Computed values

compound  system  method  remark  result
missing O atom with H added, near the boundary of amorphous Al<sub>2</sub>O<sub>3</sub> on amorphous InGaZnO<sub>4</sub>  2.4 Å deep in a-InGaZnO<sub>4</sub>, measured from interface 1  r2SCAN  one site in one model; one charge is only metastable; the passivant doesn't stay bonded at the defect; a nearby site is lower; a lower state of another sort isn't counted; includes a wider rearrangement of the stack; its depth differs with its charge; the same calculation in HSE06 missed its lab check  E(+3/+2) − E<sub>V</sub>, with E<sub>V</sub> of amorphous InGaZnO<sub>4</sub> 3.65 eV
an O vacancy near the interface of amorphous SiO2 on amorphous InGaZnO4 (model 2)  4.4 Å into the amorphous SiO2 from interface 1, at a site bonded to 2 Si  HSE06  one site in one model; a metastable level; a nearby site is lower; a lower state of another sort isn't counted; not converged with the cell's size; this method missed its lab check  E(+2/+1) − E<sub>V</sub>, with E<sub>V</sub> of amorphous InGaZnO<sub>4</sub> 2.40 eV; thermodynamic transition level (+2/+1), energy below the conduction band minimum of amorphous InGaZnO<sub>4</sub> 0.23 eV; E(+2/+1) − E<sub>V</sub>, with E<sub>V</sub> of amorphous SiO<sub>2</sub> 3.63 eV; thermodynamic transition level (+2/+1), energy below the conduction band minimum of amorphous SiO<sub>2</sub> 3.84 eV